Computed values

1. SnHfPtSe6, sheet: GGA-PBE (remark: doubtful: the cell and its end members may not have kept one structure) alloy formation energy referenced to the corresponding SnPt2Se6 and SnHf2Se6 sheets 20.11 meV per atom